{"compound": "orthorhombic Gd₂TiO₅", "method": "HSE06", "remark": "without scattering by spins", "κph(300 K) along a from HSE06 Boltzmann transport calculations [W/m·K]": 4.86, "lattice thermal conductivity κb at 300 K from HSE06 BTE calculations [W/m·K]": 8.58, "HSE06 lattice thermal conductivity κ_lat in the c direction at 300 K from the phonon Boltzmann equation [W/m·K]": 5.20, "HSE06-BTE average κ_lat at 300 K with no isotope scattering [W/m·K]": 6.25, "maximum directional lattice thermal conductivity κ_lat at T = 300 K (BTE with HSE06 force constants) [W/m·K]": 8.58}
{"compound": "hexagonal PbS₂", "space_group": "P6₃mc", "method": "Boltzmann equation in r2SCAN+rVV10", "proportion of κL due to wave-like phonon tunnelling at 300 K (Boltzmann equation, r2SCAN) [%]": 2.38, "max-to-min anisotropy ratio of the phonon thermal conductivity at 300 K from r²SCAN BTE calculations": 4.73, "smallest principal value of the lattice thermal conductivity tensor at 300 K from the Boltzmann transport equation with r²SCAN [W/m·K]": 1.15, "⟨Γ/ω⟩ (phonon BTE, r2SCAN, 300 K) [%]": 3.38, "r2SCAN orientation-averaged lattice thermal conductivity κ_lat at T = 300 K (dispersion included for layered and chain crystals) [W/m·K]": 4.01}
{"compound": "Y2SnTe4", "space_group": "C2/m", "method": "r2SCAN+rVV10", "rigidity modulus [GPa]": 18, "Young's modulus E [GPa]": 47}
{"compound": "Sc7Ru2Te2", "space_group": "Imm2", "method": "r²SCAN", "cell volume per atom [Å³ per atom]": 22.0}
{"compound": "CaGaSn", "space_group": "P63/mmc", "system": "(0001) surface", "method": "r2SCAN+rVV10", "surface energy per unit area [J/m2]": 0.89}
{"compound": "orthorhombic InAsO₃", "space_group": "Pnma", "method": "DD-r2SCANH with spin-orbit coupling", "offset of the lowest direct gap above the band gap computed with DD-r²SCANH [eV]": 0.14}
{"compound": "monoclinic Al₂C₄As₂N₂H₁₆S₇", "space_group": "C2/c", "method": "the Bethe-Salpeter equation (on r2SCAN's bands)", "Bethe-Salpeter binding energy Eb of the first singlet exciton [eV]": 0.948, "splitting between the lowest singlet and the lowest bright exciton [meV]": 221, "energy difference ΔE between the first non-dark singlet state and the lowest singlet state [meV]": 15, "total oscillator strength density of the lowest-lying bright exciton [per nm³]": 0.09, "oscillator strength of the first bright exciton along its strongest polarization direction [per nm³]": 0.3, "ΔEST [meV]": 395.6}
{"compound": "1T-SnSeS", "method": "r²SCAN", "r2SCAN electron-phonon coupling constant λ at a doping of 0.1 electrons per atom": 1.01, "logarithmic average phonon frequency ω_log at a doping of 0.1 electrons per atom in r2SCAN [meV]": 14.1, "r2SCAN superconducting transition temperature from anisotropic theory with 0.1 added electrons per atom [K]": 11.5, "SC transition temperature (r2SCAN, electron-doped, 0.1 e⁻/atom) [K]": 11.9}